First-principles data

Calculations on Cu$_4$Au$_2$O$_7$ (C2) with r2SCAN yield a bulk modulus of 108 GPa.

With r2SCAN, we obtain for Li7MgMoO6F3 (P312) a bulk modulus of 93 GPa.

Calculations on La$_3$Ta$_2$N$_6$ (I4/mmm) with PBE yield a bulk modulus of 161 GPa.

Calculations on Ag$_3$Au$_2$In$_5$Se$_{10}$ (P1) with r2SCAN+rVV10 yield a bulk modulus of 38 GPa.

With r2SCAN, we obtain for LiZnGe (P$\bar{6}$m2) a bulk modulus of 59 GPa.

Calculations on Ir$_2$BeGa (Fm$\bar{3}$m) (no spin) with r2SCAN yield a bulk modulus of 262 GPa.

With r2SCAN, we obtain for HfNiGa (P6$_3$/mmc) (no spin) a bulk modulus of 155 GPa.

Calculations on RbCoO2 (R-3m) with PBE yield a bulk modulus of 121 GPa.

Calculations on KAuS$_2$ (C2/m) with r2SCAN yield a bulk modulus of 30 GPa.

Calculations on ZrCoAl$_5$ (P4/mmm) with r2SCAN yield a bulk modulus of 121 GPa.

With r2SCAN+rVV10, we obtain for Ag$_8$Ge (I4/mmm) a bulk modulus of 109 GPa.

With r2SCAN+rVV10, we obtain for stannite-type Cu$_2$ZnSnSe$_4$ a bulk modulus of 68 GPa.